With r2SCAN+rVV10, we obtain for C16H30Al2N2O2 (space group P-1) an electron DOS mass m_de of 3.8 m₀, an effective density of states in the conduction band at 300 K of 1.9e+20 cm^-3, an energy offset of the second conduction band from the first of 0.13 eV, a hole effective mass of 5.0 m₀, a m*_DOS,h of 4.6 m₀ and a VB effective density of states at 300 K of 2.5e+20 cm^-3. With r2SCAN+U, we obtain for CoSn(SO4)2 (space group P-1) a K/G of 2.01, a longitudinal acoustic velocity of 5.03 km/s, a transverse elastic wave velocity v_t of 2.75 km/s, an average sound velocity of 3.07 km/s, a Debye temperature θ_D of 388 K and a theoretical minimum κ_L of 1.1 W/(m K). With r2SCAN meta-GGA, we obtain for Ag2AuBaZn (space group Imm2) a Ba 5d projected DOS at the Fermi level (states/eV per Ba atom) of 0.82, an Ag 4d projected DOS at the Fermi level (states/eV per Ag atom) of 0.036, an Au 5d projected DOS at the Fermi level (states/eV per Au atom) of 0.060 and a Zn 3d projected DOS at the Fermi level (states/eV per Zn atom) of 0.005. Calculations on Ca2GeNi4Sn3 (space group P-4m2) with r2SCAN meta-GGA yield an atomic volume of 18.8 Å3/atom.